Crystal	Space group	Case	Method	Remark	Result
monoclinic TaMn<sub>2</sub>S<sub>6</sub>	C2/m, #12	neutral vacancy on the manganese sublattice, 27-atom simulation cell	rVV10	-	density of states within about 0.4 eV of the Fermi level 0.380 states/eV per atom; spin polarisation near the Fermi level -0.42 %; net spin moment of the cell 13.34 μB; largest spin moment on one atom 2.744 μB
PtGeTe	Pca21	(100) surface, 12.5 Å film	r2SCAN	-	surface energy 0.9 J/m²
tetragonal CaRhN	P4/mmm, #123	-	MS0	-	density of states within about 0.4 eV of the Fermi level 0.388 states/eV per atom
AuIr$_2$Te$_4$	Fd-3m	Te-site I, 1 in every 32 substituted	HSE06	-	substitution energy 0.5 eV
monoclinic PtNi<sub>2</sub>	C2/m, #12	(100) facet, slab thickness = 7.7 Å	PBEsol	-	work function 4.9 eV
CaLa2Zn	Immm	(010) surface, 10.8 Å film	PBEsol	-	work function 3.0 eV
rhombohedral Hf<sub>2</sub>ZrVN<sub>4</sub>	R3m, #160	(11-20) facet, slab thickness = 7.9 Å	PBEsol	-	surface energy 2.7 J/m²
rhombohedral Ba<sub>2</sub>IrNiZn<sub>6</sub>	R-3m, #166	(10-10) facet, slab thickness = 7.6 Å	PBEsol	-	surface energy 1.0 J/m²
tetragonal Zr<sub>2</sub>Ag<sub>3</sub>	I4/mmm, #139	(110) facet, slab thickness = 7.1 Å	HSE06	-	work function 3.9 eV
monoclinic RbLiCd<sub>3</sub>O<sub>4</sub>	Cm, #8	-	r2SCAN	-	mean electron effective mass 0.26 electron masses
orthorhombic Ti<sub>2</sub>ZnAl<sub>3</sub>	Cmmm, #65	(100) facet, slab thickness = 7.7 Å	r2SCAN	-	density of states within about 0.2 eV of the Fermi level 0.534 states/eV per atom
Zr2S	P-3m1	Se substituting for S, 1 in 9	PBEsol	-	density of states within about 0.4 eV of the Fermi level 0.563 states/eV per atom
Nb2W5	R-3m	-	HSE06	doubtful: it includes the strain energy of another functional's geometry	formation energy -0.1 eV per atom
TaAg2Pt2	Cm	-	r2SCAN	-	mean distance from Ag to its 12 nearest neighbours 2.853 Å; mean distance from Pt to its 12 nearest neighbours 2.840 Å
cubic MgTiCu<sub>4</sub>	F-43m, #216	zirconium substitutional on titanium, on 1 of 4 sublattice sites	r2SCAN	-	substitution energy -0.5 eV
monoclinic MgPt<sub>5</sub>Ag<sub>2</sub>	C2/m, #12	neutral interstitial boron atom, 32-site supercell, all Δμ = 0 relative to the elemental phases	HSE06	doubtful: it includes the strain energy of another functional's geometry	formation energy -1.0 eV
Cu2HgGeS3Se	Cm	I substituting for Se, 1 in 4	LDA	doubtful: it includes the strain energy of another functional's geometry	substitution energy 0.7 eV
Y4RuCu3	P4/mmm	(110) surface, 12.0 Å film	LDA	-	work function 2.9 eV
In6TeS2Se3	Cm	sheet, 1 layer	HISS	-	mean electron effective mass 0.22 electron masses
trigonal Mg<sub>3</sub>HgZn<sub>2</sub>Te<sub>6</sub>	P3m1, #156	neutral vacancy on the tellurium sublattice (site 3 of 6), 36-site supercell, all Δμ = 0 relative to the elemental phases	PET-OMat-S (machine-learned potential)	-	formation energy 3.3 eV
hexagonal TeAsCl	P6<sub>3</sub>mc, #186	two-dimensional structure, 5-layer slab	HISS	-	calculated band gap 0.0 eV
tetragonal NaMg<sub>2</sub>InSe<sub>4</sub>	I-42m, #121	(100) facet, slab thickness = 15.6 Å	HISS	-	calculated smallest direct gap 2.461 eV
orthorhombic CaMgN<sub>12</sub>	F222, #22	-	PET-OMAD-S (machine-learned potential)	-	volume 12 Å³ per atom
tetragonal IrGaO<sub>4</sub>	I4<sub>1</sub>md, #109	carbon substitutional on oxygen (next to 2 Ga and 1 Ir), 12.5% C doping	PBEsol	-	density of states within about 0.4 eV of the Fermi level 0.370 states/eV per atom